Calculated properties

Compound, System, Functional, Remark, "EB(C 1s) (adsorbate-free surface E_vac = 0, calibrated to one experimental line) [eV]"
α-cristobalite SiO2(101) with OSiMe3 and OH coverages of 2.4 and 2.4 nm⁻², "C atom (in a molecule with no bond to the surface; bonded to 3 H and C) of intact adsorbed BuNH2, coverage 0.61 per nm²", HSE06 ΔSCF on r2SCAN+rVV10 geometries, "its lab check passed, but had no case like this; one of several forms of this termination", 290.08
adsorbate-free β-Si3N4(0001), "C atom (bonded to H and C, and to Si of the surface) of intact adsorbed dicobalt hexacarbonyl tert-butylacetylene, coverage 0.67 per nm²", HSE06 ΔSCF on r2SCAN+rVV10 geometries, "its lab check passed, but had no case like this; the surface is metastable, as it has a lower form; partly dissociated, with a bond stretched by over 18%; at best metastable, as a reacted form is lower; a bond of the surface opens", 287.87
fluorinated (-111) surface of monoclinic HfO2 with 18.3 F atoms per nm², "C atom (bonded to 2 H, O and C; C-O 1.46 Å, C-C 1.50 Å) of intact adsorbed Si(OEt)4, coverage 0.76 per nm²", HSE06 ΔSCF on r2SCAN+rVV10 geometries, "its lab check passed, but had no case like this; the surface is metastable, as it has a lower form; a bond of the surface opens", 292.97